DFT results

ωB97M-V/SMD//B3LYP-D4 gives the OH⁻-induced splitting of the Hf–O bond in a water-solvated hafnium silicate cluster (HfF<sub>3</sub>-OSi(OH)<sub>3</sub>) (3 additional explicit water molecules, 1 M etchant, hydrolysis) (remark: this method missed its lab check; the metal has fewer neighbors than in many solids, so may react far more easily than its film; the metal may hold too few waters; ωB97M-V's barriers on metals are below measured ones; forms with a further bridge, which can be much lower, were left out) a continuum solvation correction ΔΔG_solv to the free-energy barrier at 25 °C of 11.6 kJ mol⁻¹, a ZPE correction to the activation free energy at 25 °C of -7.7 kJ mol⁻¹, a ΔH‡_thermal (25 °C, excl. ZPE) of 1.3 kJ mol⁻¹ and a −TΔS‡ at 25 °C of -4.4 kJ mol⁻¹.
HSE06-D3(BJ)//r²SCAN+rVV10 predicts that the etch step (*O)3Si(OSi(CH3)3) + HCl(g) → (*O)3SiCl + Si(CH3)3(OH)(g) (HCl replacing OSi(CH3)3) on TMS-functionalized amorphous SiO<sub>2</sub> with 2.1 O-TMS groups/nm² and 2.1 OH groups/nm² (at the Si atom initially coordinated to four O atoms at 1.59, 1.61, 1.65 and 1.65 Å, breaking the 1.59 Å bond, 1.45 nm² supercell) (remark: r2SCAN+rVV10 missed its lab check on barriers; a higher saddle may lie on the way; one patch of a glass that a learned potential made; one site of one small amorphous model; the saddle covers only a later part of the step) has an activation energy from the adsorbed state of 1.44 eV and a relative TS energy (separated reactants = 0) of 1.04 eV.
LC-ωPBE-D3(BJ)/SMD//B3LYP-D4 predicts that Si–O bond cleavage in Si(OSiH<sub>3</sub>)(OH)<sub>2</sub>-OSiH<sub>3</sub> (a cluster model of SiO<sub>2</sub>) by HF<sub>2</sub>⁻ in aqueous solution (with 4 extra explicit water molecules and 1 M etchant, via an associative route) (remark: this method missed its lab check) has a complexation free energy at 25 °C (reactant complex minus separated reactants) of 13.9 kJ mol⁻¹, a ΔG<sub>TS1</sub> referenced to the separate reactants (Si–F bond making and H transfer, T = 25 °C) of 51.9 kJ mol⁻¹, a Gibbs free energy at 25 °C of adduct intermediate Int1 referenced to the infinitely separated reactants of 35.5 kJ mol⁻¹, a ΔG‡(TS2, H transfer) measured from the separated reactants at 25 °C of 41.3 kJ mol⁻¹, a G<sub>rel</sub> of intermediate 2 (adduct, 25 °C, reference: reactants at infinite separation) of 39.0 kJ mol⁻¹ and a Gibbs energy ΔG of the Si–O bond-breaking transition state TS3 at 25 °C referenced to infinitely separated reactants of 43.3 kJ mol⁻¹.
PBEsol gives the band of the Si-B stretch of BH2 bonded to two Si (the lower in wavenumber of 2 such; one mode per cell) at the reacting site after the step BH3(g) + H* → BH2* + H2(g) (at a surface Si atom) on H/Si(001)-(2×1) (2.4 nm² surface cell) (remark: not checked against measurements; other bonds also changed, which the equation doesn't show; the product may have lower forms; rough, from few k-points) an absolute IR intensity A per cell (E ∥ surface, both directions summed) of 27 km/mol.
rev-vdW-DF2 gives the reaction SiH2Cl2* → SiH2Cl* + Cl* on Si-terminated IrSi(011) (axes b < a < c) precovered with 4.4 PF3 per nm² (supercell area of 1.57 nm²) (remark: not checked against measurements) a surface reaction energy ΔE, each adsorbate in its own cell of -0.61 eV.
HISS gives substitutional Ga on the Si site near the interface of Si<sub>3</sub>N<sub>4</sub> on the polar faces of GaN (5.6 Å into the amorphous Si3N4 from interface 1, the Ga face, (0001), of GaN against Si3N4, at a site bonded to 4 N, Fermi level at the VBM of GaN, against α-Ga and Si) (remark: one site in one model; includes a wider rearrangement of the stack; its depth differs with its charge; a hybrid's energy for a metal is a doubtful reference; not checked against measurements) a formation energy, charge state +1 of -0.26 eV.
r²SCAN+rVV10 predicts that Ge(110), with one H on each top Ge atom, after adsorbing 1.5 O per nm² (1.36 nm² cell) (remark: this method missed its lab check on level shifts) has a ΔE<sub>vac</sub> vs. the unmodified surface (referenced to the potential deep in the slab) of 0.27 eV.
HSE06 gives a La monovacancy neighboring a N-for-O substitution in rhombohedral perovskite lanthanum aluminate (lowest-energy configuration for each charge state) (remark: rough, as the host's stress is far from linear; its two charges lie on unlike sites or axes; not checked against measurements) a pressure coefficient of ε(+2/+1) − E<sub>V</sub> of -24 meV/GPa and a linear pressure coefficient of E<sub>CBM</sub> − ε(+2/+1) of 15 meV/GPa.
RPBE//rev-vdW-DF2 predicts that COOH coadsorbed with EtCp on Ir(111) (EtCp preadsorbed at 1.2 nm⁻²) (supercell area of 1.61 nm²) (remark: the same calculation in rev-vdW-DF2 missed its lab check on clean surfaces; the clean surface's cell may differ in width) has a ΔE<sub>ads</sub> relative to the clean surface (positive = weaker adsorption) of 0.12 eV.
r²SCAN+rVV10 gives the reaction Ge2H6(g) → GeH3* + GeH3* (dissociative adsorption) at the two atoms of one dimer (bare Si and bare Si) on otherwise H-terminated Si<sub>0.75</sub>Ge<sub>0.25</sub>(001)-(2×1) (2.41 nm² supercell) (remark: this method missed its lab check on barriers; a lower path may exist; a structure isn't fully relaxed; one random arrangement of the alloy) an activation energy from the adsorbed state of 0.86 eV, a saddle-point energy relative to the separated reactants of 0.35 eV and an effective energy barrier (largest climb from any state to any later state on the path) of 0.86 eV.
HSE06+D3(BJ)//r²SCAN+rVV10 predicts that a 6-atom Sb cluster on bare MgO(100) (unreacted with the surface) (remark: the same calculation in r2SCAN+rVV10 missed its lab check; the flat form isn't level) has a total energy difference, heaped or upright configuration minus flat-lying configuration of -1.77 eV.
r2SCAN gives Ni migration by the vacancy mechanism in RhAl (Pm-3m) (on Al's site, paired with a vacancy of Al) a Bader charge of Ni in the lowest-energy configuration of 0.14 e, a magnetic moment of Ni in the lowest-energy state of 0.84 μB, a defect-induced volume change upon relaxation, lowest-energy state of -7.9 Å³, a minimum Ni-Rh distance in the ground state of 2.59 Å and a minimum Ni-Al distance in the ground state of 2.92 Å.
r²SCAN+rVV10 gives a gain peak (mostly the antisymmetric C-H stretch of CH3 bonded to N) in the infrared difference spectrum (after less before, reacting groups only, field normal to the surface, 20 cm-1 line width) of the step N-H* + Mo(NtBu)2(NMe2)2 → N-Mo(NtBu)2(NMe2)* + HNMe2 on (0001) face of beta-Si<sub>3</sub>N<sub>4</sub> carrying 6.0 NH<sub>2</sub> sites and 6.0 NH sites per nm² (1.5 nm² surface cell) (remark: not checked against measurements; the product may have lower forms) a gain in integrated IR intensity per cell, taken as that of one line of matching height of 11 km/mol.
r²SCAN ΔSCF on r²SCAN+rVV10 geometries predicts that a Zr atom (in C9H17N2Zr; bonded to 2 N and 5 C, and to 2 N and Al of the surface) of reacted ZrCp(NMe2)3 (split into C9H17N2Zr (on Al and N) and C2H6N (on Al)) on bare AlN(10-10) (coverage 0.59 per nm²) (remark: not checked against measurements; other products may be lower; less sure for a transition metal in a compound) has an initial-state part of the Zr 3d5/2 shift (relative to Zr bonded to 3 N and 5 C in gaseous ZrCp(NMe2)3) of 2.62 eV.
LAK on r²SCAN geometries predicts that an O atom (bonded to 4 In; 3.64 Å from the defect) at an O vacancy (charge 0; the missing O was bonded to 4 In; nearest metals In at 1.9 Å, In at 2.1 Å, In at 2.3 Å, In at 2.8 Å and In at 3.9 Å) in In<sub>2</sub>O<sub>3</sub> with an amorphous structure (remark: such values missed their lab check; a learned potential made the glass; the structure isn't a minimum in HSE06; it may ionize in a larger cell) has a ¹⁷O quadrupolar coupling constant C_Q of 1.97 MHz.
DD-r²SCAN predicts that a Hf monovacancy neighboring a P-for-Si substitution in hafnium silicate (I4<sub>1</sub>/amd, #141) (lowest-energy configuration for each charge state) (remark: not checked against measurements) has a trace of the relaxation volume tensor for q = -3, E<sub>F</sub> at the VBM of 7.7 Å³, an Ω<sub>rel</sub> for q = -3 with E<sub>F</sub> at the conduction-band minimum of -3.9 Å³, a biaxial strain coefficient of the formation energy ((001) plane, tensile strain positive) in charge state -3, Fermi energy at the valence-band maximum of -144 meV/%, a minimum ∂E<sub>form</sub>/∂ε over orientations, uniaxial tension along [100] with lateral relaxation, charge state -3, Fermi level at E<sub>v</sub> of -92 meV/% and a max ∂E<sub>form</sub>/∂ε for [100] uniaxial stress, tension positive, maximum taken over orientations, charge state q = -3, ε<sub>F</sub> = VBM of -44 meV/%.
HSE06 on r²SCAN geometries predicts that a Ga atom (bonded to 5 O; 3.09 Å from the defect) at an O vacancy with two H 4.0 and 5.8 Å away (charge +2; as one H on metal and a hydroxyl; the missing O was bonded to 3 Ga; the metals nearest to the vacant site are Ga at 2.1 Å, Ga at 2.2 Å, Ga at 2.6 Å, Ga at 2.8 Å and Ga at 3.0 Å) in amorphous In-Ga oxide (In:Ga = 1:5) (remark: such values missed their lab check; a learned potential made the glass; includes a lasting rearrangement of the glass) has a gallium-71 quadrupolar coupling C_Q of 10.5 MHz.
HSE06 gives interstitial O near the interface of HfSiO4 on Si(001) (0.8 Å into the Si from interface 2, the lower (001) face of Si against HfSiO4, bonded to 2 Si at charge 0, bonded to 1 Hf + 1 Si at charge -2) (remark: one site in one model; its depth differs with its charge; this method missed its lab check) a Fermi contact coupling of 29Si at the atom carrying the most spin, charge state -1 of -355.3 MHz.
PBE0-D3(BJ)//ωB97X-D3(BJ) predicts that the gas-phase protolysis WF6 + HBr → WBrF5 + HF (remark: the same calculation in ωB97M-V missed its lab check on activation energies; part of the path wasn't followed, so the barrier may be higher) has an enthalpy of activation at 298 K (singlet pathway, from separated reactants) of 102.2 kJ mol⁻¹.
HSE06 ΔSCF on r²SCAN+rVV10 geometries predicts that a C atom (bonded to 2 H, C and Al; one of 2 alike) of intact adsorbed AlEt3 on clean GaN(10-10) surface (adsorbed at a surface density of 1.01 × 10¹⁴ per cm²) (remark: not checked against measurements; at best metastable, as a reacted form is lower) has a C 1s core-level shift vs. C bonded to 2 H, C and Al in gas-phase Al(C2H5)3 of -0.85 eV.
r2SCAN gives a Te-for-P substitution in ordered Ga<sub>0.25</sub>Al<sub>0.75</sub>P (P-43m, #215) (ordered alloy) a Bader charge on Te for defect charge state q = +1 of -1.26 e.
HSE06 on r²SCAN geometries gives an O atom (bonded to 4 Zn; 3.38 Å from the defect) at an O vacancy (charge +2; the missing O was bonded to 4 Zn; nearest metals Zn at 2.4 Å, Zn at 2.5 Å, Zn at 2.7 Å, Zn at 2.8 Å and Zn at 3.2 Å) in amorphous Ga-Zn oxide (Ga:Zn = 1:2) (remark: such values missed their lab check; a learned potential made the glass) a ¹⁷O quadrupolar coupling constant C_Q of -2.69 MHz.
PBEsol ΔSCF on r²SCAN geometries predicts that a Zn-for-Ga substitution neighboring an In-for-Ga substitution in beta-gallium oxide (C2/m, #12) (charge -1, on the Ga site with 6 O at 1.94 to 2.07 Å, atom: In with 6 O at 2.09 to 2.21 Å, part of the defect) (remark: such values missed their lab check, which had only other elements) has an In 3d binding energy minus that of indium substituting for gallium in charge state 0 of -0.44 eV.
RPBE//rev-vdW-DF2 predicts that the BH<sub>3</sub>/Rh(100) adsorption system (remark: the same calculation in rev-vdW-DF2 missed its lab check on binding energies) has an adsorption free energy in the harmonic approximation at 200 °C and 10 Pa of -1.18 eV, an adsorption free energy in the harmonic approximation at 300 °C and 10 Pa of -0.94 eV and an adsorption free energy in the harmonic approximation at 400 °C and 10 Pa of -0.70 eV.